Computed values

[vdW-DF] Ir4Ni (R-3m), (10-11) surface, 4.6 Å film (remark: doubtful: it includes the strain energy of another functional's geometry): surface energy = 2.73 J/m²
[DFT (LDA)] (112̄0) hexagonal SnInSb surface (P6₃mc, no. 186), 8.5 Å thick layer (remark: doubtful: it includes the strain energy of another functional's geometry): surface energy = 0.53 J/m²
[r2SCAN+rVV10] (112̄0) rhombohedral NiSrH₆ surface (R3̄m, no. 166), 7.0 Å thick layer: surface energy = 0.80 J/m²
[DFT (LDA)] (110) tetragonal ZnMoNbTi surface (P4mm, no. 99), 4.6 Å thick layer (remark: doubtful: it includes the strain energy of another functional's geometry): surface energy = 2.52 J/m²